Calculated properties

WO₃ in the amorphous state, reaction W-O + HBr → W-Br + H-O of one molecule with one W-O bond, at one 1.69 Å bond picked as typical, with the attacked W bonded to 5 O, and the leaving O to 1 W, before the molecule comes
functional: r2SCAN+rVV10
remark: a learned potential made the glass; its cells are open ones, with large voids
Bader charge on the attacked W atom: 2.98 e
Bader charge of the leaving oxygen: -0.78 e